Calculated properties

Ce2Ni2In in P4/mbm by r2SCAN -> ρλ figure of merit along the worst transport axis 17.8 ×10⁻¹⁶ Ω m²
Zr2Ir3Si4 in Cmce, 193Ir Mössbauer spectrum by r2SCAN -> average Mössbauer isomer shift (IS) referenced to iridium metal 0.31 mm/s
Au3Ga4La2Rh in No. 115 by r2SCAN -> ⟨q_Bader⟩(La) 1.65 e, ⟨q_Bader⟩(Rh) -0.77 e, ⟨q_Bader⟩(Au) -1.24 e, ⟨q_Bader⟩(Ga) 0.29 e
Cl2CsF2Rb in No. 107 by r2SCAN -> volume per atom 26.9 Å³ per atom